Simulation summary

compound & symmetry & case & theory & remark & result \\
\hline
cubic SrTiO$_3$ (Pm-3m) doped with Zr on 3.7% of the Ti sites (6.2×10²⁰ cm⁻³) & - & neutral dopants in a periodic supercell, undoped r2SCAN lattice parameters, without SOC & r²SCAN & the same calculation in HSE06 missed its lab check; forms that distort the whole host were lower & calculated doping-induced band gap change between the host-like band edges 0.035 eV \\
silicon dangling bond bonded to three N with As substituted for the silicon atom, near the interface of Si$_3$N$_4$ on the polar faces of Al$_{0.25}$Ga$_{0.75}$N & - & 1.0 Å from the N-face Al$_{0.25}$Ga$_{0.75}$N (000$\bar{1}$) interface (interface 2) into the amorphous Si$_3$N$_4$ & HSE06 & one site in one model; not checked against measurements & passivation reaction energy (negative if exothermic) exchanging atoms with grey As and Si (Fermi level at mid-gap of Al0.25Ga0.75N) 2.47 eV \\
hydroxylated α-cristobalite SiO$_2$(101) with 4.9 single silanols per nm² & - & reaction O-SiH2Me* + O3 → O-SiHMe(OOOH)* (oxidant's insertion; following O-H* + SiH3Me → O-SiH2Me* + H2; the grafted Si is bonded to one O of the surface), surface supercell of 1.63 nm² & HSE06-D3(BJ)//r2SCAN+rVV10 & not checked against measurements & adsorption energy before reaction, E(adsorbed) − E(separated) -0.27 eV; reaction energy relative to the separated reactants -3.65 eV; product energy referenced to the separated reactants, at the energetically preferred site found -4.02 eV \\
sapphire (Al$_2$O$_3$) & - & C$_\text{Al}$-F$_\text{O}$ pair, charge +3, spin 1/2, about C1 symmetry, nucleus: F with 2 Al at 1.86 to 1.87 Å, part of the defect, 2.78 Å from the atom with the most spin & DD-PBE0 on HSE06 geometries & - & isotropic ¹⁹F hyperfine coupling constant -4.26 MHz; anisotropic ¹⁹F hyperfine constant b (A∥ = a + 2b) 2.84 MHz; atomic spin population (Voronoi partitioning) -0.001 electrons \\
non-crystalline In-Zn oxide of metal composition In:Zn = 1:5 & - & Zn atom (bonded to 4 O and 1 H; to 5 O without the defect; 2.19 Å from the defect) at interstitial H (charge -1; as H on metal; nearest metals Zn at 1.6 Å, In at 1.9 Å, Zn at 2.2 Å, Zn at 3.1 Å and In at 3.2 Å) & LAK on r2SCAN geometries & such values missed their lab check; a learned potential made the glass; usually not the lowest form at this charge; includes a lasting rearrangement of the glass & ⁶⁷Zn quadrupolar coupling constant C_Q -20.3 MHz \\
wurtzite AlN & P63mc & Ge on Al's site next to Zn on Al's site, charge +1, spin 1/2, about C1 symmetry, nucleus: Al with 4 N at 1.86 to 1.90 Å, 1.9 Å from the atom with the most spin & HSE06 & - & quadrupole coupling constant C$_Q$(²⁷Al) -3.99 MHz; EFG asymmetry parameter η 0.63; atomic spin population (Voronoi partitioning) -0.001 electrons; N$_s$↑ − N$_s$↓ in the atom's PAW sphere -0.003 electrons; integrated p spin density inside the atomic PAW sphere -0.004 electrons; d-projected spin magnetization within the atom's PAW sphere 0.004 electrons \\
PtAl$_2$ & Fm$\bar{3}$m, #225 & - & PBEsol + non-self-consistent spin-orbit coupling on rescaled r2SCAN geometries & not checked against measurements & bulk ballistic G/A along [011] (T = 300 K) 0.857 ×10¹⁵ S/m² \\
amorphous In-Zn oxide (In:Zn = 1:3) & - & O atom (neighbours Zn at 2.05 Å (which has 5 O), In at 2.13 Å (6 O), In at 2.14 Å (6 O), In at 2.28 Å (6 O); 2.55 Å from the defect) at an O vacancy holding one H (charge -1; as H on metal; the missing O was bonded to 1 In and 3 Zn; nearest metals Zn at 1.3 Å, In at 2.0 Å, Zn at 2.1 Å, Zn at 2.3 Å and Zn at 3.1 Å) & r2SCAN ΔSCF & not checked against measurements; a learned potential made the glass; it may ionize in a larger cell; metals trap two of the electrons, and in HSE06 such forms are almost never as stable as charge +1; without the cell's charged background, about 0.2 eV higher per unit of positive charge & O 1s chemical shift in binding energy, referenced to the average of all O sites in the defect-free film -0.58 eV \\
Mo(C$_6$H$_6$)(CO)$_3$* → Mo(C$_6$H$_6$)(CO)$_2$* + CO* on NH/Mo(110) (NH precoverage = 9.1 nm⁻²) & - & A = 1.75 nm² & r2SCAN+rVV10//rev-vdW-DF2 & the same calculation in rev-vdW-DF2 missed its lab check on clean surfaces' barriers; the barrier may be too high, as the path starts above the reactants' lowest state; counts from the reactant's rearranged layer; the top may be too high, as its layer is in a higher form than the reactant's & E$_{TS}$ − E(gas-phase reactant) -3.00 eV; transition-state destabilisation relative to the clean surface, both energies referenced to the gas (positive = less stable) 2.38 eV \\
Si–O bond rupture on acid hydrolysis of Si(OH)$_3$-OH with H$_3$O⁺ in aqueous medium & - & associative pathway, 2 additional explicit waters, etchant concentration 1 mol/L & r2SCAN-D4/SMD//B3LYP-D4 & this method missed its lab check; probably too high, as the hydronium must stay beside the bond & activation free energy at 25 °C (largest rise from the reactants or any earlier minimum) 55.5 kJ mol⁻¹; log10 of the per-bond transition state theory rate in s⁻¹ at 25 °C in 1 M etchant 3.1 \\
Ge at the Σ3 (112)[1-10] symmetric tilt grain boundary in bcc W & - & one solute atom per 0.74 nm² & r²SCAN & not checked against measurements & ΔE$_{seg}$,FS from substitutional bulk W, minimum-energy site on either fracture surface, negative if bound -2.86 eV \\
amorphous In-Ga-Zn oxide (In:Ga:Zn = 1:3:2) & - & Ga atom (bonded to 4 O; 2.67 Å from the defect) at interstitial H (charge -1; as a hydroxyl; nearest metals Zn at 2.6 Å, Zn at 2.7 Å, Ga at 2.7 Å, In at 2.8 Å and Ga at 2.9 Å) & r²SCAN & such values missed their lab check; a learned potential made the glass; metals trap two of the electrons, and in HSE06 such forms are almost never as stable as charge +1 & ⁷¹Ga quadrupolar coupling constant C_Q 13.4 MHz; EFG asymmetry parameter η 0.50 \\
orthorhombic (Pca2_1) Hf$_{0.5}$Zr$_{0.5}$O$_2$(001) ferroelectric capacitor with Ta-terminated TaN(111) electrodes at zero bias & - & 8 cation planes thick, ordered alloy, rock-salt TaN strained to fit the film, abrupt single-domain model, polarization counted from cubic fluorite, with 1/2 O removed and 1/2 N added for each outermost cation at its top interface, at the bottom electrode & spin-polarized r2SCAN+rVV10 on geometries relaxed without spin & the same calculation in r2SCAN+rVV10 missed its lab check; an electrode reconstructed; a band edge is near the Fermi level in r2SCAN+rVV10, so carriers may spill into the film; electrons in the film probably pin an interface's barrier; includes any change in the interface's bonding & electron barrier with polarization pointing away from the electrode minus that with it pointing toward the electrode -0.94 eV \\
substitutional Ir on one Si site 0.4 Å below the Si-terminated TaSi$_2$(10$\bar{1}$2) surface & - & - & r2SCAN+rVV10 on rescaled rev-vdW-DF2 geometries & the same calculation in rev-vdW-DF2 missed its lab check on pure metals & E$_{sub}$ (Ir replacing Si, solid Ir and Si as references) 1.05 eV; segregation energy ΔE$_{seg}$ referenced to a like site 4.2 Å beneath the surface (negative values favour this site) -0.29 eV \\
rearranged form of amorphous Si3N4 with F and NH & - & one impact of a neutral 50 eV Ar atom, incident along the normal, on a line that passes 0.33 Å from H 1.0 Å below the top and 0.78 Å from N 1.8 Å below the top, slab at 0 K, depths below the host's highest atom, negative above it & r2SCAN molecular dynamics & one trajectory, not a mean; a learned potential made the glass & projectile nearest-neighbour distance after 0.8 fs 2.97 Å; projectile nearest-neighbour distance after 5 fs 2.33 Å; projectile nearest-neighbour distance after 9.2 fs 1.71 Å; projectile nearest-neighbour distance after 13.5 fs 1.31 Å; projectile nearest-neighbour distance after 16.9 fs 1.52 Å; projectile nearest-neighbour distance after 18.4 fs 1.68 Å \\
InMe3 adsorbed on bare zinc-blende ZnS(110) & - & not dissociated, surface concentration 0.82E14 cm-2 & ωB97M-V//r2SCAN+rVV10 & the same calculation in r2SCAN+rVV10 missed its lab check & adsorption energy E$_{ads}$ (negative = exothermic) -1.12 eV \\